PBEsol + spin-orbit coupling gives Sr$_{3}$Ta$_{4}$O$_{12}$ (Im$\bar{3}$) an intrinsic resistivity at 300 K of 15 uOhm cm.